| crystal | case | theory | remark | result |
|---|---|---|---|---|
| Ga_i near the a-HfO$_{2}$/a-In$_{3}$GaZn$_{2}$O$_{8}$ interface | 0.0 Å into the amorphous In3GaZn2O8 from interface 2, bonded to 4 O at charge +3, bonded to 1 Ga + 3 O at charge +1 | HSE06 | one site in one model; a metastable level; the glass itself may hold the carrier; includes a wider rearrangement of the stack; not converged with the cell's size; this method missed its lab check | trap energy E$_{T}$ − E$_{V}$ for the +2/+1 transition, with respect to the a-In$_{3}$GaZn$_{2}$O$_{8}$ valence band 2.17 eV; (+2/+1) charge transition level below the CBM of amorphous In$_{3}$GaZn$_{2}$O$_{8}$ 0.09 eV; trap energy E$_{T}$ − E$_{V}$ for the +2/+1 transition, with respect to the a-HfO$_{2}$ valence band 2.13 eV; (+2/+1) charge transition level below the CBM of amorphous HfO$_{2}$ 3.42 eV |
| Zn_Al defect near the interface between amorphous Al$_{2}$O$_{3}$ and the amorphous In$_{3}$GaZn$_{2}$O$_{8}$ beneath it | d = 0.3 Å from interface 1 into a-In$_{3}$GaZn$_{2}$O$_{8}$, local coordination 5 × O | TASK | one site in one model; a metastable level in HSE06; the glass itself may hold the carrier; the same calculation in HSE06 missed its lab check | trap energy E$_{T}$ − E$_{V}$ for the 0/-1 transition, with respect to the a-In$_{3}$GaZn$_{2}$O$_{8}$ valence band 0.06 eV |